Simulation summary

Formula  System  Theory  Remark  Result
ZB InP  Ge_In, charge +1, no free-carrier scattering, 1e20 defects/cm³  PBEsol (partly with r2SCAN force constants) + T-matrix and Boltzmann transport  the same calculation in r2SCAN missed its lab check on dopants that give free carriers; the defect's scattering is probably a little low  κ_lat at room temperature with the defect modeled as a pure force-constant perturbation 35.2 W/(m·K)
a-SiO2 with an OH site density of 4.1 sites/nm²  tetraisopropoxohafnium adsorbed on a full inhibitor layer of (dimethylamino)trimethylsilane (bound by SiMe3(NMe2) + H* → SiC3H9* + C2H7N; 2.8 per nm²), 1.45 nm² cell, gas at 10 Pa  transition-state theory on r2SCAN+rVV10  not checked against measurements; one patch of a glass that a learned potential made; the slab has a lower form; with estimated vibrations  log10 of the equilibrium site occupancy (fraction of sites) by the intact molecule at 250 °C, neglecting reactions -8.9
reaction Ti(CH3CH(CH3)O)2* → Ti(CH3CH(CH3)O)* + CH3CH(CH3)O* on N/Ti-terminated TiN(100)  -  harmonic transition-state theory on RPBE//rev-vdW-DF2  -  log10(k_1/s⁻¹), forward step, T = 200 °C -7.9; log10(k_1/s⁻¹), forward step, T = 300 °C -4.3; log10(k_1/s⁻¹), forward step, T = 400 °C -1.8; log10 of the reverse rate coefficient in s⁻¹ per surface site at 300 °C, for unit coverages of the reacting species 8.8
the gas-phase dissociation In(NCO)2⁻ → In(NCO) + NCO⁻  -  ωB97M-V//ωB97X-D3(BJ)  not checked against measurements  dissociation energy at 0 K 1.76 eV
transition state of the gas-phase ligand exchange TaBr5 + SiH3N(CH3)2 → Ta(N(CH3)2)Br4 + SiH3Br  singlet path  ωB97X-D3(BJ)  -  distance between the Si and Br atoms of the bond being made 2.36 Å; Mayer bond order of the forming Si-Br bond 0.80
dissociation of adsorbed C2H4 into adsorbed CH2CH and H on C-precovered Ir(111) (3.9 C atoms per nm²)  1.03 nm² cell  rev-vdW-DF2  this method missed its lab check on clean surfaces' barriers; the layer rearranges into a lower form than its reference; the search may have missed a lower arrangement of the layer  activation energy of the reverse reaction from the separately adsorbed products 0.38 eV
reaction SnH2(NH3)(g) + e⁻ → SnH(NH3)(g) + H⁻(g)  -  ωB97M-V//ωB97X-D3(BJ)  not checked against measurements  reaction threshold energy from thermochemistry at 0 K 2.01 eV
gaseous InMe3(NH3)  name: amminetrimethylindium  ωB97M-V//ωB97X-D3(BJ)  -  cation relaxation energy (E_relaxed − E_neutral geometry) -1.05 eV
clean C54-TiSi2(001)  surface Si atom (bonded to 4 Ti and Si, and to In of the adsorbate; level with the adsorbate-free surface's top heavy atom; one of 2 alike) beside intact adsorbed InMe3, coverage 0.64 per nm²  RPBE ΔSCF on r2SCAN+rVV10 geometries  its lab check passed, but had no case like this; the thin slab distorts; the surface is metastable, as it has a lower form; at best metastable, as a reacted form is lower  binding energy E_b of the silicon 2p3/2 level with respect to the Fermi energy after calibration to one experimental line 99.26 eV; Si 2p3/2 core-level shift with respect to the substrate line 0.18 eV
glassy InGaZnO4  In atom (bonded to 4 O and 1 H; to 5 O without the defect; 2.00 Å from the defect) at an O vacancy holding one H (charge +1; as H on metal; the missing O was bonded to 3 In and 1 Zn; nearest metals Zn at 1.8 Å, In at 2.1 Å, In at 2.4 Å, In at 2.5 Å and Ga at 3.6 Å)  HSE06 on r2SCAN geometries  such values missed their lab check, which had only other elements; a learned potential made the glass; the sign means little, as η is near 1  indium-115 quadrupolar coupling C_Q -267 MHz
Cu2O(100) at a bridging OH coverage of 5.6 nm⁻² (a proxy for the native oxide on Cu) versus methyl-modified amorphous SiO2 at Si-CH3 and OH coverages of 2.8 and 1.4 nm⁻², respectively (a proxy for SiOCH)  initial uptake of bis(ethylcyclopentadienyl)ruthenium after the inhibitor acetylacetone (enol) (100 Pa; a full layer wherever it stays), precursor at 10 Pa  transition-state theory on rev-vdW-DF2//r2SCAN+rVV10 (no better than guessing on published processes)  this method missed its lab check on sticking probabilities; first steps on ideal surfaces, not a film's selectivity; one patch of a glass that a learned potential made; the limits are for a further step that takes 1 s or no time; the slab may have a lower form; this approach missed its lab check on selectivity; uptake on SiOCH may be too high; uptake on oxidised Cu may be too low  log₁₀ of uptake rate on oxidized Cu over SiOCH (lower limit, 150 °C) -19.7; upper limit of log10 of the uptake rate on oxidised Cu over that on SiOCH at 150 °C -10.6
cleavage of the Si–O bond in Si(CH3)(OH)2-OSiH3, a molecular model of low-k organosilicate glass, by the H2F3⁻ ion in water  3 further explicit waters, etchant at 1 mol/L, associative path  LC-ωPBE-D3(BJ)/SMD//B3LYP-D4  this method missed its lab check  ΔG_RC relative to isolated reactants (T = 25 °C) 14.2 kJ/mol; G_rel of the Si–F bond-forming, H-transfer transition state TS1 (25 °C, zero at separated reactants) 61.2 kJ/mol; Gibbs free energy of the first intermediate (adduct) relative to the separated reactants at 25 °C 37.3 kJ/mol; ΔG‡(TS2, H transfer) measured from the separated reactants at 25 °C 53.7 kJ/mol; relative free energy at 25 °C of the adduct formed as the second intermediate, with the sum of the isolated reactants set to zero 53.6 kJ/mol; ΔG‡(TS3) relative to separated reactants (Si–O scission + 2 H transfers, 25 °C) 56.5 kJ/mol
monoclinic HfO2(010) between W(110) electrodes  O atom (bonded to 3 W at 2.05 to 2.19 Å and 1 Hf at 2.06 Å; 1.3 Å outside the electrode's outer plane) in a stack  r2SCAN ΔSCF  atoms' shifts narrowly missed their lab check; one small model of the interface; the shift's zero is unsure by a few tenths of an eV  O 1s binding energy shift relative to the average in monoclinic HfO2(010) at 3 to 5.5 Å from the metal 0.29 eV
Ru(0001) slab, initially bare, with F surface coverage of 7.9 atoms per square nanometre  reaction HF(g) → F(surface) + 1/2 H2(g), 0.76 nm² cell  r2SCAN+rVV10  this method missed its lab check  ΔE_r averaged over coverage from 0 to this value -0.46 eV
Si0.5Ge0.5(100) with OH on each dimer's Si and H on its Ge, on alternate sides of the row, with adsorbed NH2  coverage 0.82 per nm², reacted: NH3 (with H from the surface, unbound)  rev-vdW-DF2//r2SCAN+rVV10  not checked against measurements; one random arrangement of the alloy; other products may be lower  reactive adsorption energy relative to the gas-phase molecule (negative = exothermic) -2.50 eV
splitting of CH3C(CH)CH* into CH3CCH* + CH* on the mixed aluminum/nickel-terminated NiAl(110) surface  -  r2SCAN+rVV10//rev-vdW-DF2  the same calculation in rev-vdW-DF2 missed its lab check  E_TS − E_IS, with the adsorbed reactant as initial state 0.97 eV